1. molybdenum monocarbide (MoC) (P$\bar{6}$m2, hexagonal), solute Ir atoms, rich limits set by the pure elements or spontaneous vacancies, ignoring other compounds: optB86b-vdW on r²SCAN geometries (remark: the same calculation in r2SCAN missed its lab check; may not be converged with the cell's size; this route is in doubt) Mo-rich equilibrium activation enthalpy of diffusion via V_C, with its most stable site as the zero of energy 8.39 eV, equilibrium activation energy Q for diffusion via C vacancies in the C-rich limit, measured from its lowest-energy site 9.74 eV
2. ZrC (Fm-3m), dissolved Au, rich limits set by the pure elements or spontaneous vacancies, ignoring other compounds: RPBE on r²SCAN geometries (remark: the same calculation in r2SCAN missed its lab check) Zr-rich equilibrium activation enthalpy of diffusion via V_C, with its most stable site as the zero of energy 3.11 eV, equilibrium activation energy Q for diffusion via C vacancies in the C-rich limit, measured from its lowest-energy site 3.99 eV
3. tantalum carbide (TaC) (Fm$\bar{3}$m, cubic), solute Be atoms, rich limits set by the pure elements or spontaneous vacancies, ignoring other compounds: r2SCAN meta-GGA (remark: this method missed its lab check) Ta-rich equilibrium activation enthalpy of diffusion via V_C, with its most stable site as the zero of energy 2.76 eV, equilibrium activation energy Q for diffusion via C vacancies in the C-rich limit, measured from its lowest-energy site 4.14 eV